First-principles data

formula & symmetry & system & method & remark & substitutional energy [eV] \\
\hline
Pd₂SrAs₂ & P2/m, No. 10 & zinc substitutional on palladium, 1 in 12 & GGA-PBE & - & 0.41 \\
MoSeTe & P-6m2, No. 187 & aluminum substitutional on molybdenum (next to 6 Se), 1 in 8 & PET-OMAD-S (machine-learned potential) & doubtful: it includes the strain energy of another functional's geometry & 1.73 \\
B₂PN & P-4m2, No. 115 & selenium substitutional on phosphorus, 1 in 8 & MACE-MPA-0 (machine-learned potential) & doubtful: it relaxed to a cell whose proportions differ from the given one's by over 8% & 0.97 \\
AuInSb₂ & R3m, No. 160 & magnesium substitutional on indium, 1 in 7 & PET-OMat-S (machine-learned potential) & - & 0.23 \\
Ga4Al4P5As3 & Cm & Sn substituting for P (site 2 of 5), 1 in 10 & PW91 & doubtful: it includes the strain energy of another functional's geometry & 2.31 \\
Al₂Ga₂N₃P & Pm, No. 6 & oxygen substitutional on nitrogen (site 3 of 3), 1 in 12 & r²SCAN & - & -1.27 \\
AuLi₂P & P6₃/mmc, No. 194 & zinc substitutional on lithium, 1 in 16 & WC & doubtful: it includes the strain energy of another functional's geometry & 1.86 \\
Zn₄Cd₂S₅Se & P3m1, No. 156 & copper substitutional on cadmium (next to 1 S and 3 Se), 1 in 6 & GGA-PBEsol & - & 0.60 \\
Ge₃Si & P3m1, No. 156 & manganese substitutional on silicon (site 2 of 2), 1 in 8 & GGA-PBEsol & doubtful & 1.80 \\
ZnBeS₂ & P3m1, No. 156 & phosphorus substitutional on sulfur (next to 3 Be and 1 Zn), under -3% of biaxial strain in the (0001) plane, 1 in 18 & GGA-PBEsol & doubtful: it includes the strain energy of another functional's geometry & 2.65 \\
Li & Im-3m & Hf substituting for Li, 1 in 54 & MACE-MPA-0 (machine-learned potential) & - & 2.13 \\
BaPbTi2O6 & I4mm & N substituting for O (next to 2 Ti), 1 in 24 & GGA-PBEsol & - & 5.07 \\
PdTi₂ZrSi₄ & Pm, No. 6 & gold substitutional on palladium, 1 in 4 & r²SCAN & doubtful: it includes the strain energy of another functional's geometry & 1.43 \\
delta-TiN & - & manganese substitutional on titanium, 1 in 16 & GGA-PBE & doubtful: a missing or small moment may come from starting with too little spin, or none & 3.73 \\
Pt5CdAs & P4/mmm & Pb substituting for As, 1 in 4 & WC & doubtful: it includes the strain energy of another functional's geometry & 1.87 \\
HgCdSTe & P-4m2 & Cl substituting for S, 1 in 8 & r²SCAN & - & -0.27 \\
Hf2SnSiO8 & I-4m2 & Bi substituting for Hf (4-fold site), 1 in 4 & MACE-MPA-0 (machine-learned potential) & - & 7.90 \\
InGa2AlO6 & Cm & Si substituting for Ga (site 1 of 2), 1 in 6 & GGA-PBE & doubtful: it includes the strain energy of another functional's geometry & -1.03 \\
CoBe & Pm-3m, No. 221 & copper substitutional on beryllium, 1 in 16 & GGA-PBEsol & - & 1.87 \\
AgPdMg₂ & P4/mmm, No. 123 & lithium substitutional on silver, 1 in 8 & MACE-MPA-0 (machine-learned potential) & - & 0.18 \\
1T-PtSe₂ & - & iodine substitutional on selenium, 1 in 18 & GGA-PBE & doubtful: it includes the strain energy of another functional's geometry & 0.86 \\
Mo2S3Te & P3m1 & Nb substituting for Mo (next to 6 S), 1 in 8 & PW91 & doubtful: it includes the strain energy of another functional's geometry & -1.05 \\
MoW₃Si₈ & Cmmm, No. 65 & aluminum substitutional on silicon (next to 1 Mo, 5 Si and 4 W), 1 in 24 & r²SCAN & - & 0.01 \\
HfCs₂Cl₆ & Fm-3m, No. 225 & sulfur substitutional on chlorine, 1 in 24 & MACE-MPA-0 (machine-learned potential) & - & 2.22 \\